Simulation summary

* ordered Sb2Se0.5Te2.5 [Imm2]: SevenNet-0 (machine-learned potential) formation energy -0.05 eV per atom
* Al4Cu3 [R3m], (11-20) slab, 4.1 Å film: LDA (remark: doubtful: the cells may differ in a second way, such as a distortion that only some of them made, so their differences needn't come from the stated change) density of states within about 0.2 eV of the Fermi level 0.389 states/eV per atom